HISS predicts that the (100) face of intermetallic HfZrZn4 (space group Immm) (thickness t = 8.5 Å) has a calculated electronic band gap of 0.0 eV.

HSE06 predicts that the (101) surface of Rb4SSe (space group P4/mmm) (9.0 Å film) has a calculated electronic band gap of 2.5 eV.

HSE06 gives a (11-20) surface slab of YHfP2 (yttrium hafnium phosphide) (thickness ≈ 8 Å, indices referred to the ordered cell) a calculated electronic band gap of 0.0 eV.

HSE06 gives KTl2Br3 (potassium thallium bromide) (space group Immm) a calculated electronic band gap of 3.7 eV.

HISS gives the (010) face of SrCuInS3 (strontium copper indium sulfide) (space group P2_1/m) (thickness t = 7.8 Å) a calculated electronic band gap of 3.0 eV.

HSE12s predicts that a two-dimensional (2D) nanosheet of NbMo3S8 (niobium molybdenum sulfide) (space group Cm) (1 layer thick) has a calculated electronic band gap of 0.0 eV.

LDA predicts that the (010) surface of MnCr2TaO8 (space group Cmmm) (9.6 Å film) (remark: not the ground state) has a calculated electronic band gap of 0.0 eV.

HISS gives the (010) face of ScBi2AlO6 (scandium bismuth aluminum oxide) (space group P2_1/c) (thickness t = 5.6 Å) a calculated electronic band gap of 3.7 eV.

HISS predicts that Bi3SbS2Se4 (space group Pm) has a calculated electronic band gap of 0.9 eV.

HSE06 predicts that NaAg3ZrSe2S2 (space group Cmm2) has a calculated electronic band gap of 2.2 eV.

HSE06 predicts that the (11-20) face of Ta2WN3 (tantalum tungsten nitride) (space group P-6m2) (thickness t = 5.8 Å) has a calculated electronic band gap of 0.0 eV.

HSE06 predicts that the (110) face of intermetallic Hf2RuRh (space group Fm-3m) (thickness t = 9.1 Å) has a calculated electronic band gap of 0.0 eV.

sX-LDA predicts that Cs2NaMnH6 (space group P-3m1) (remark: doubtful: the k-points may have missed a band edge, or a crossing of bands) has a calculated electronic band gap of 1.5 eV.

HSE06 predicts that Ta6PdPt (space group Pm-3) has a calculated electronic band gap of 0.0 eV.

r²SCAN+rVV10 predicts that the (11-20) face of BaFeO6I (space group P312) (thickness t = 5.2 Å) (remark: not the ground state) has a calculated electronic band gap of 0.7 eV.

HSE06 gives Sr2InAu3Ge4 (space group P-4m2) a calculated electronic band gap of 0.0 eV.